Computed values

[HSE06] intermetallic Sr₂PtIn₆ (space group P3̄m1), (0001)-oriented surface, 12.6 Å thick film (remark: doubtful: it includes the strain energy of another functional's geometry): surface energy per unit area = 0.8 J/m^2
[PBEsol] intermetallic Y₂Al (space group Pnma), (0 0 1)-oriented surface, 14.1 Å thick film: surface energy per unit area = 1.4 J/m^2